Calculated properties

Mg4NiCu2 (R-3m, no. 166) | PBEsol | formation energy: -0.04 eV/atom
Sr2MgNiIn6 (P-3m1, no. 164) | SevenNet-0 (machine-learned potential) | formation energy: -0.33 eV/atom
Ga4AlP4Sb (Cm, no. 8) | r²SCAN | formation energy: -0.46 eV/atom
CaLaY2In8 (R3m, no. 160) | BLYP (remark: doubtful: it includes the strain energy of another functional's geometry) | formation energy: -0.24 eV/atom
Au4Ag (I4/m, no. 87) | r²SCAN-L (remark: doubtful: it includes the strain energy of another functional's geometry) | formation energy: -0.04 eV/atom
Pt3Ag2 (I4/mmm, no. 139) | LDA (remark: doubtful: it includes the strain energy of another functional's geometry) | formation energy: 0.03 eV/atom
Mg9Si5 (P6_3/m, no. 176) | AM05 (remark: doubtful: it includes the strain energy of another functional's geometry) | formation energy: -0.10 eV/atom
YSc5S6 (C2/m, no. 12) | BEEF-vdW (remark: doubtful: it includes the strain energy of another functional's geometry) | formation energy: -1.92 eV/atom
Fe3Ni2Pt4 (Imm2, no. 44) | PBEsol | formation energy: -0.16 eV/atom
monoclinic WO3 (P2_1/c, no. 14) | rVV10 (remark: doubtful: it includes the strain energy of another functional's geometry) | formation energy: -2.31 eV/atom; vs lab value: formation enthalpy = -842.7 kJ/mol, or -2.184 eV/atom (monoclinic, 298 K)
Bi2S2Te (R3m, no. 160), two-dimensional (2D) nanosheet, 1 layer | LDA (remark: doubtful: it includes the strain energy of another functional's geometry) | formation energy: -0.32 eV/atom
TiMoAl2 (Imm2) | PET-OMat-S (machine-learned potential) | formation energy: -0.28 eV/atom
Ta3NbN5 (Cm) | r²SCAN | formation energy: -1.29 eV/atom
Zr3NbN3 (Cmcm, no. 63) | r²SCAN+SOC (remark: doubtful: it includes the strain energy of another functional's geometry) | formation energy: -1.60 eV/atom
Li2BaSiSSe3 (Cm, no. 8) | r²SCAN | formation energy: -1.46 eV/atom
TiTaWAl (P4mm, no. 99) | HSE06 (remark: doubtful: it includes the strain energy of another functional's geometry) | formation energy: -0.26 eV/atom
Mn2NiAl3 (P4/mmm, no. 123) | LDA (remark: doubtful: it includes the strain energy of another functional's geometry) | formation energy: -0.33 eV/atom
Co21NiPt2 (Immm) | SevenNet-l3i5 (machine-learned potential) | formation energy: -0.01 eV/atom
Ag2InSe2S (Cc, no. 9) | HSE06 (remark: doubtful: it includes the strain energy of another functional's geometry) | formation energy: -0.29 eV/atom
SrPt3Si2 (P6/mmm, no. 191) | r²SCAN+SOC | formation energy: -0.87 eV/atom
BaPtAuBi2 (P2_1/m, no. 11) | OFR2 (remark: doubtful: it includes the strain energy of another functional's geometry) | formation energy: -0.63 eV/atom
Al3AsSb2 (P6_3mc, no. 186) | HSE06 | formation energy: -0.36 eV/atom
TlGeF2Br (P2_1/m, no. 11) | r²SCAN+rVV10 (remark: doubtful: it includes the strain energy of another functional's geometry) | formation energy: -1.74 eV/atom
Sb4AsPTeS3 (Cm, no. 8) | r²SCAN+D4 (remark: doubtful: it includes the strain energy of another functional's geometry) | formation energy: -0.18 eV/atom
GaAlNP (Pmc21) | OFR2 (remark: doubtful: it includes the strain energy of another functional's geometry) | formation energy: -0.67 eV/atom
Sc3Au2Zn4 (C2/m, no. 12) | r²SCAN-L (remark: doubtful: it includes the strain energy of another functional's geometry) | formation energy: -0.51 eV/atom
Al5P3AsSb (R3m, no. 160) | r²SCAN+rVV10 (remark: doubtful: it includes the strain energy of another functional's geometry) | formation energy: -0.55 eV/atom
Ta5W3 (Im-3m) | r²SCAN | formation energy: -0.06 eV/atom
Cu3ScIn2O6 (C2/m, no. 12) | r²SCAN | formation energy: -1.73 eV/atom
Y2SnTe4 (C2/m, no. 12) | r²SCAN+D3(BJ)-ATM (remark: doubtful: it includes the strain energy of another functional's geometry) | formation energy: -1.25 eV/atom
Zr3TiRh4 (P4/mmm, no. 123) | HSE06 (remark: doubtful: it includes the strain energy of another functional's geometry) | formation energy: -0.90 eV/atom
Ta5Nb2MoC8 (Pm, no. 6) | r²SCAN+SOC (remark: doubtful: it includes the strain energy of another functional's geometry) | formation energy: -0.28 eV/atom